Simulation summary

formula  case  method  remark  result
(2×1)-reconstructed Si(100) carrying one H on every dimer atom  etch step (*Si)2(*SiH)SiF + HF(g) + H2O(g) → (*Si)(*SiH)SiF2 + *SiH + H2O(g) (HF breaking the Si-Si back bond, with H2O as the proton's relay), 1.18 nm² cell  r2SCAN+rVV10  the saddle covers only a later part of the step  Si-F separation at the saddle point (bond formed in the reaction) 1.66 Å; O-H separation at the saddle point (bond formed in the reaction) 0.99 Å; Si-H separation at the saddle point (bond formed in the reaction) 1.99 Å; F-H separation at the saddle point (bond broken in the reaction) 1.60 Å; O-H separation at the saddle point (bond broken in the reaction) 1.09 Å; Si···Si separation in the transition state, a bond that is broken 3.04 Å
OH-terminated α-cristobalite SiO2(101) (4.9 single silanols/nm²)  etch step (*NH)2(*O)SiF + HF(g) → (*NH)(*O)SiF2···*NH2 (HF adding across the Si-N back bond; NH in place of two of the site's O neighbours), 1.63 nm² cell  r2SCAN+rVV10  -  Si-F separation at the saddle point (bond formed in the reaction) 2.15 Å; N-H separation at the saddle point (bond formed in the reaction) 1.20 Å; F-H separation at the saddle point (bond broken in the reaction) 1.24 Å; minimum possible magnitude of the TS imaginary frequency 616 1/cm
F/NH-terminated a-Si3N4 (4.3 F/nm², 4.3 NH/nm²)  etch step (*N)2SiF2 + HF(g) + H2O(g) → (*N)SiF3 + *NH + H2O(g) (HF breaking the Si-N back bond, with H2O as the proton's relay; once the site has reacted with 1 HF), at the Si that starts bonded to F at 1.58, F at 1.58, N at 1.72 and N at 1.74 Å, whose 1.72 Å bond breaks, 1.16 nm² cell  r2SCAN+rVV10  one patch of a glass that a learned potential made; one site of one small amorphous model; the saddle covers only part of the step; the surface is metastable, as it has a lower form  Si-F distance at the transition state (a bond that the reaction forms) 1.89 Å; O-H distance at the transition state (a bond that the reaction forms) 1.13 Å; N-H distance at the transition state (a bond that the reaction forms) 1.50 Å; scissile F–H bond length in the transition structure 1.23 Å; scissile O–H bond length in the transition structure 1.09 Å; scissile Si–N bond length in the transition structure 1.83 Å